Computed values

In2Ga2P3As in R3m, +1% uniaxial strain along [0001] | HSE06 | calculated bandgap energy 0.95 eV